Computed values

We ran PBEsol on the GeHfV(001) surface (P4/nmm) (14.4 Å thick layer) and found that its density of states within about 0.2 eV of the Fermi level is 1.004 states/eV per atom.
We ran PBEsol on Ca3Ga4Mg2 (C2/m) (remark: without LO-TO splitting) and found that its top optical phonon is 269 cm-1.